Hf3TiO8 (space group C222) by PW91 => m_e* 0.94 mₑ
Hf2TiCrN4 (space group P2/m) by r2SCAN meta-GGA => density of electronic states g(E) within roughly 0.4 eV on either side of the Fermi level 0.373 states/eV per atom, highest spin moment of any atom 2.120 μ_B
GeSnS2Se2, sheet, +1.2% uniaxial strain along a shortest lattice vector by r2SCAN meta-GGA => lattice constant a 3.683 Å, unit-cell parameter b 6.279 Å, mean nearest-neighbour (NN) spacing 2.500 Å, distance between the outermost atomic planes 3.099 Å, smallest first-neighbour distance of sulfur 2.405 Å, longest S–neighbour distance in the first coordination sphere 2.580 Å
PbHgSeTe (space group R3m) by DFT (PBEsol) (remark: without LO-TO splitting) => highest optical phonon frequency at Γ 149 1/cm
Ti3AlC (space group Pm-3m) by DFT-LDA => volume 14 Å³ per atom
orthorhombic PtNi3Si4 (space group Cmmm) by DFT (PBE) (remark: doubtful: it includes the strain energy of another functional's geometry) => formation enthalpy -0.2 eV atom⁻¹
rhombohedral GaMgInO4 (space group R3m) by r2SCAN meta-GGA => calculated minimum direct energy gap 2.893 eV
HfZrO4 (space group P-4m2), +2.4% biaxial strain in the (001) plane by PET-OMAD-S (machine-learned potential) => volume 11 Å³ per atom
trigonal YLuAl2O6 (space group P-3m1), at 20 GPa by DFT (PBE) => volume 11 Å³ per atom
wurtzite InSb by PET-OMat-S+D3(BJ) (machine-learned potential) => compression modulus 38 GPa; vs expt.: InSb (zincblende, F-43m): bulk modulus 47 GPa
trigonal VNbCN (space group P3m1), under biaxial strain of +3% in the (11-20) plane, other dimensions fixed by PW91 => density of electronic states g(E) within roughly 0.2 eV on either side of the Fermi level 0.555 states/eV per atom, mean Fermi velocity ⟨v_F⟩ 3.183 10⁵ m/s
orthorhombic La2WO6 (space group Ccce) by PBE0@PBE => calculated minimum direct energy gap 5.613 eV
monoclinic Ti2MoIrSi4 (space group Pm), -4.5% isotropic strain within the (001) plane by PET-MAD-S 1.6 (machine-learned potential) => volume 14 Å³ per atom
hexagonal ThIrZn (space group P-62m) by DFT (PBEsol) => density of electronic states g(E) within roughly 0.2 eV on either side of the Fermi level 0.658 states/eV per atom
orthorhombic CsAuTe (space group Pmma), -3.6% isotropic strain within the (001) plane by PET-OMat-S+D3(BJ) (machine-learned potential) => strain energy E_s 5.144 meV per atom, direction-averaged in-plane stress σ_ip (positive for tension) -0.633 GPa
rhombohedral Hg5Sn (space group R32), +1.5% [0001] uniaxial strain by DFT (PBE) => lattice constant a 5.865 Å, cell length c 16.16 Å, volumetric mass density 11.60 g cm⁻³, mean nearest-neighbour (NN) spacing 3.284 Å, smallest first-neighbour distance of mercury 3.279 Å, longest Hg–neighbour distance in the first coordination sphere 3.477 Å
rhombohedral ordered InTe0.5Se0.5 (space group R3m) by PBE+D3(BJ) => formation enthalpy -0.4 eV atom⁻¹
ZrSiO4 (space group F-43m) by DFT-LDA => formation enthalpy -3.2 eV atom⁻¹; vs expt.: ZrSiO4 (zircon, I41/amd): formation enthalpy -486 kcal/mol, or -3.51 eV/atom (298 K)
trigonal BeZnS2 (space group P3m1) by AM05 => formation enthalpy -0.8 eV atom⁻¹
cubic BeAl (space group Pm-3m) by DFT-LDA => volume 12 Å³ per atom
monoclinic Ta6CN2 (space group C2/m), -1.2% isotropic strain within the (001) plane by PET-OMat-S (machine-learned potential) => strain energy E_s 3.935 meV per atom, direction-averaged in-plane stress σ_ip (positive for tension) -3.980 GPa
NiPtAg2Co4 (space group P4/mmm) by DFT (PBEsol) => formation enthalpy 0.4 eV atom⁻¹
trigonal W2ReO9 (space group P-3m1) by PET-MAD-S 1.6 (machine-learned potential) => volume 13 Å³ per atom
NbSSe, two-dimensional crystal, uniaxially strained in-plane by +1.5%, normal to a shortest lattice vector, remaining dimensions unchanged by DFT (PBE) => density of electronic states g(E) within roughly 0.2 eV on either side of the Fermi level 0.954 states/eV per atom, strain energy E_s 2.279 meV per atom, 2D uniaxial stress σ (positive in tension) 1.368 N/m
InGaNSb (space group R3m) by DFT (PBE) (remark: doubtful) => mean Fermi velocity ⟨v_F⟩ 4.449 10⁵ m/s
monoclinic ZrGeSi4N8 (space group Pm), -3.6% isotropic strain within the (001) plane by PBE0@PBE => calculated minimum direct energy gap 4.205 eV
orthorhombic PbAl2HfO6 (space group Imm2), under biaxial strain of -3% in the (010) plane, other dimensions fixed by DFT (PBE) (remark: doubtful) => strain energy E_s 27.82 meV per atom
hexagonal VAs2 (space group P6222), lattice parameters set to VSi2 values by DFT (PBEsol) => density of electronic states g(E) within roughly 0.2 eV on either side of the Fermi level 0.606 states/eV per atom
cubic RuSi (space group P213), lattice parameters set to CoSi values by DFT (PBE) => calculated bandgap energy 0.2 eV
trigonal Mg3SSeTe (space group P3m1) by DFT (PBEsol) => Debye temperature from elastic constants 237.3 K
Pb2GeSn (space group R3m) by DFT (PBE) => formation enthalpy 0.2 eV atom⁻¹
rhombohedral AlInGa2S6 (space group R3), +2.4% isotropic strain within the (0001) plane by PET-OMat-S (machine-learned potential) => strain energy E_s 11.28 meV per atom, direction-averaged in-plane stress σ_ip (positive for tension) 3.748 GPa